First-principles data

Formula; System; Method; Remark; Thermodynamic charge-state transition energy (+3/+2) from the valence band top of In0.5Ga0.5As [eV]
gallium vacancy near the interface of Al2O3 with the As-terminated (001) surface of In0.5Ga0.5As; 5.4 Å into the In0.5Ga0.5As from interface 1, the upper As-terminated (001) face of In0.5Ga0.5As against Al2O3, at a site bonded to 4 As; HISS; "one site in one model; a metastable level in HSE06; the defect moves or rebonds away from this site; the same calculation in HSE06 missed its lab check"; 0.30